DFT results

DFT-r2SCAN predicts that tetragonal Zn$_2$AgLi$_3$Ge$_2$O$_8$ (P$\bar{4}$) has a theoretical band gap E$_g$ of 1.67 eV.
DFT-r2SCAN gives the (0001) surface plane of hexagonal intermetallic Co$_2$Ir$_3$Zn$_3$ (P$\bar{6}$m2) (slab: large) a meta-GGA (r2SCAN) adsorption energy for *N of -0.74 eV, a meta-GGA (r2SCAN) adsorption energy for *O of -0.09 eV and a r²SCAN adsorption energy difference ΔE_N* − ΔE_O* of -0.65 eV.
r2SCAN+U, scaled to measurement gives orthorhombic magnesium zinc oxide Mg$_2$ZnO$_3$ (Cmc2$_1$) a r2SCAN+U-derived photon energy of Mn(II) emission of 2.41 eV.
DFT-r2SCAN predicts that tetragonal TiLiKSiO$_5$ (P4/nmm) has a density of 3.10 g/cm³, a formation energy ΔE$_{cp}$ relative to the most competing phases of 41 meV/atom and an E$_{coh}$ of 5.75 eV/atom.
DFT-r2SCAN gives monoclinic cesium hafnium oxide Cs$_2$Hf$_2$O$_5$ (C2/m) a bulk modulus B$_0$ of 61 GPa.
DFT-r2SCAN gives hexagonal barium oxide BaO (P6$_3$/mmc) an energy separation to the next conduction band at the CBM of 0.98 eV, a closest approach in energy of the top valence band to the next lower band around the VBM of 0.00 eV, an effective hole mass m$_h$* along the direction of smallest mass of 1.37 m₀, a maximum eigenvalue of the hole effective-mass tensor of 1.88 m₀, an energy separation between the VBM and the opposite-spin valence band edge of 0.00 eV and a vertical energy spacing from the valence band edge to the next band below of 0.25 eV.
DFT-r2SCAN gives rhombohedral lanthanum uranium selenide LaUSe$_2$ (R$\bar{3}$m) (remark: the magnetic order is undecided) a magnetic moment per atom of 0.80 Bohr magnetons per atom.
DFT-HSE06 gives cubic rubidium tantalum telluride Rb$_3$TaTe$_4$ (I$\bar{4}$3m) a theoretical band gap E$_g$ of 2.01 eV.
DFT-r2SCAN gives hexagonal hafnium tantalum carbide HfTaC$_2$ (P6$_3$/mmc) a magnetic moment per atom of 0.00 Bohr magnetons per atom.
HSEsol predicts that triclinic barium silver indium phosphide Ba$_{24}$AgIn$_{15}$P$_{32}$ (P1) (spin-unpolarized) has a V/N of 29.1 Å3/atom.
DFT-r2SCAN gives tetragonal intermetallic CaNi$_4$Zn$_9$ (I4/mcm) a density of 7.20 g/cm³, a formation energy ΔE$_{cp}$ relative to the most competing phases of 51 meV/atom, an E$_{coh}$ of 2.65 eV/atom and a N(E$_F$) of 0.54 per eV per atom.
DFT-r2SCAN predicts that monoclinic AuGe$_6$P$_6$ (C2/m) has a V/N of 22.2 Å3/atom.
DFT-HSE06 predicts that Be3TaN3 (P-6m2) has a theoretical lowest direct bandgap of 2.49 eV and a bandgap calculated with spin–orbit coupling (SOC) of 2.04 eV.
r2SCAN+rVV10 gives orthorhombic MoTaTe$_3$I (Pmna) a shear modulus of 28 GPa and a modulus of elasticity of 68 GPa.
DFT-r2SCAN predicts that the (001) surface plane of tetragonal sodium ruthenium iridium germanide Na$_4$RuIr$_3$Ge$_4$ (P$\bar{4}$m2) has a meta-GGA (r2SCAN) adsorption energy for *H of -0.24 eV, an energy of adsorption of CO (r²SCAN meta-GGA) of -0.42 eV and a r2SCAN adsorption energy of H relative to that of CO of 0.19 eV.
DFT-HSE06 gives NaBiF6 (sodium hexafluorobismuthate) (R-3, #148) a theoretical band gap E$_g$ of 5.59 eV.